First-principles data

Crystal	Symmetry	experiment	Theory	Result
Ge3O5	Pmn21	-	r2SCAN meta-GGA	density 5.58 g/cc; signed distance to the hull of all other phases (positive above) 54 meV per atom; energy of cohesion 4.88 eV/atom
SnGeS3	P21/m	SnGeS3 (monoclinic, P21/c): density = 3.879 g/cm³ (calculated from X-ray cell)	r²SCAN+rVV10	density 3.97 g/cc; signed distance to the hull of all other phases (positive above) 36 meV per atom; energy of cohesion 3.75 eV/atom
Zn3AlAs3	P3m1	-	r²SCAN+rVV10	density 5.13 g/cc; signed distance to the hull of all other phases (positive above) 33 meV per atom; energy of cohesion 2.85 eV/atom
ErMn3B	P4mm	-	r2SCAN meta-GGA	density 7.83 g/cc; total DOS at the Fermi energy 0.776 per eV per atom